First-principles data

rev-vdW-DF2 run on SiH4(ads) on IrSi(011) (b < a < c setting) with outermost Si layer (remark: some starts fell apart, so it may be short-lived) finished: maximum Si-H bond length within the adsorbate = 1.50 Å
DFT (r2SCAN) run on O2Ru (P4_2/mnm, #136), H at a vacancy trap on the O sublattice, H next to 3 Ru and 1 O (remark: run without spin, though r2SCAN would give the crystal moments) finished: shortest hydrogen-ruthenium distance = 1.93 Å, shortest hydrogen-oxygen distance = 2.48 Å, distance from H to the nearest ideal O lattice site (vacant) = 0.03 Å
ωB97X-D3(BJ) run on gas-phase oxidative addition of SiH4 to PtCl2(CO) to form PtH(SiH3)Cl2(CO) (remark: a species has a lower, rearranged form; the bond is only partly broken in the product) finished: internuclear distance R(Si-H) of the ruptured bond in the reaction product = 1.91 Å, BO_Mayer(Si–H) of the broken bond in the product = 0.30, new Pt–Si bond length in the product = 2.38 Å, Mayer bond order between the newly bonded Pt and Si atoms in the product = 0.70, new Pt–H bond length in the product = 1.59 Å, Mayer bond order between the newly bonded Pt and H atoms in the product = 0.61
PBEsol (partly with r²SCAN force constants) + T-matrix and Boltzmann transport run on diamond cubic Si (Fd-3m), Ti on Si's site, neutral (remark: the same calculation in r2SCAN missed its lab check; rough, as it's largely extrapolated to long waves; from a small supercell, whose images affect the defect strongly) finished: lattice thermal conductivity at 300 K for a defect concentration of 1 × 10²¹ cm⁻³ = 20.8 W m⁻¹ K⁻¹